First-principles data

Ti3Ge [Cmcm, orthorhombic] by LDA (remark: without LO-TO splitting) => ω_max(Γ) 293 cm^-1
Y2FeCo3 [P63/mmc] by PBEsol (remark: without LO-TO splitting) => ω_max(Γ) 244 cm^-1
Ti2Cr2C3 [R-3m] by MACE-MPA-0 (machine-learned potential) (remark: without LO-TO splitting) => ω_max(Γ) 630 cm^-1
Pb4SSe3 [C2/m, monoclinic] by PET-MAD-S 1.6 (machine-learned potential) (remark: without LO-TO splitting) => ω_max(Γ) 177 cm^-1
YScAg4 [P4/mmm] by PBEsol (remark: without LO-TO splitting) => ω_max(Γ) 221 cm^-1
Hg3Se2Te [Cc, monoclinic] by Stillinger-Weber (force field) (remark: without LO-TO splitting) => ω_max(Γ) 211 cm^-1
Co3Ni8 [C2/m] by EAM (force field) (remark: without LO-TO splitting) => ω_max(Γ) 323 cm^-1
Sc6Ru5Ge [Immm] by SevenNet-0 (machine-learned potential) (remark: without LO-TO splitting) => ω_max(Γ) 259 cm^-1
MnCuGa [P-62m] by PBEsol (remark: without LO-TO splitting) => ω_max(Γ) 250 cm^-1
Rh2Ni [P-3m1] by PBEsol (remark: without LO-TO splitting) => ω_max(Γ) 283 cm^-1
MgHg2Zn2Te5 [I-4m2] by PBEsol (remark: without LO-TO splitting) => ω_max(Γ) 277 cm^-1
Ca3SeC3 [P-6m2, hexagonal] by MACE-MPA-0 (machine-learned potential) (remark: without LO-TO splitting) => ω_max(Γ) 1570 cm^-1
ScY2N3 [P-3m1, trigonal] by PET-MAD-S 1.6 (machine-learned potential) (remark: without LO-TO splitting) => ω_max(Γ) 595 cm^-1
Sc2NiAl [P4/mmm] by PBEsol (remark: without LO-TO splitting) => ω_max(Γ) 284 cm^-1
NbTaTi2O8 [Immm, orthorhombic] by SevenNet-0 (machine-learned potential) (remark: without LO-TO splitting) => ω_max(Γ) 622 cm^-1
RuGdO4 [P21/c, monoclinic] by SevenNet-l3i5 (machine-learned potential) (remark: not the ground state; without LO-TO splitting) => ω_max(Γ) 650 cm^-1
AlAuTa2 [P4mm, tetragonal] by MACE-MPA-0 (machine-learned potential) (remark: without LO-TO splitting) => ω_max(Γ) 290 cm^-1
Li2MgTiO4 [I-4m2] by MACE-MPA-0 (machine-learned potential) (remark: without LO-TO splitting) => ω_max(Γ) 572 cm^-1
In2B2PAs3 [Cm] by PBEsol (remark: without LO-TO splitting) => ω_max(Γ) 610 cm^-1
Al4NiIrRu4 [P4mm, tetragonal] by PBEsol (remark: without LO-TO splitting) => ω_max(Γ) 346 cm^-1
TiAlNb2C4 [C2/m] by PBEsol (remark: without LO-TO splitting) => ω_max(Γ) 722 cm^-1
MnCa2Br6 [C2/m, monoclinic] by rVV10 (remark: without LO-TO splitting) => ω_max(Γ) 239 cm^-1
Bi2Co2TaSc [Pmn21, orthorhombic] by SevenNet-0 (machine-learned potential) (remark: without LO-TO splitting) => ω_max(Γ) 206 cm^-1
ZnBeTe2 [I-42d, tetragonal] by PBEsol (remark: without LO-TO splitting) => ω_max(Γ) 478 cm^-1
AlCsSe2 [C2/c, monoclinic] by MACE-MPA-0 (machine-learned potential) (remark: without LO-TO splitting) => ω_max(Γ) 404 cm^-1
RhNb5Ta4 [P4/mmm, tetragonal] by PET-MAD-S 1.6 (machine-learned potential) (remark: without LO-TO splitting) => ω_max(Γ) 211 cm^-1
Sn2Pd6Si [P-62m, hexagonal] by PET-MAD-S 1.6 (machine-learned potential) (remark: without LO-TO splitting) => ω_max(Γ) 356 cm^-1
SnY2C [P63/mmc, hexagonal] by PET-OMat-S (machine-learned potential) (remark: without LO-TO splitting) => ω_max(Γ) 456 cm^-1
In4AuNi [P4/mmm, tetragonal] by PBEsol (remark: without LO-TO splitting) => ω_max(Γ) 187 cm^-1
Ti4C2SSe [P-6m2] by PBEsol (remark: without LO-TO splitting) => ω_max(Γ) 619 cm^-1
Ru2ScP2 [I4/mmm, tetragonal] by PBEsol (remark: without LO-TO splitting) => ω_max(Γ) 517 cm^-1
NiZrHf2 [P4/mmm, tetragonal] by PBEsol (remark: without LO-TO splitting) => ω_max(Γ) 192 cm^-1